crystal  space group  method  average volume per atom [A^3/atom]
Ti$_2$Co$_4$Al$_3$  P$\bar{3}$m1  SevenNet-l3i5 (machine-learned potential)  12.7
ZrPtS$_4$  P2/c  HSE06+D3  21.5